Compound & Symmetry & System & Method & Remark & Result \\
\hline
Ba2AcZr3AsO8 & P4mm & - & DFT (r2SCAN) & - & density 6.47 g cm⁻³; energy relative to competing phases 86 meV per atom; E$_{coh}$ per atom 6.64 eV/atom \\
Cu3Cr2IrO6 & C2/m & - & DFT (r2SCAN) & - & modulus of rigidity (G) 51 GPa; Young's modulus of elasticity 139 GPa \\
Ti$_{3}$Mg$_{2}$N$_{2}$ & R$\bar{3}$m & (0001) surface plane & DFT (r2SCAN) & on (0001), next to Mg & energy of dissociatively adsorbed H$_{2}$O with adjacent fragments, using the r²SCAN functional -2.39 eV \\
MoLa$_{3}$O$_{6}$ & R$\bar{3}$ & - & r2SCAN+U+rVV10 & the magnetic order is undecided & site magnetic moment (max.) 1.85 Bohr magnetons; net magnetization 0.00 T; E(lowest non-FM order) − E(FM) -1 meV per magnetic atom \\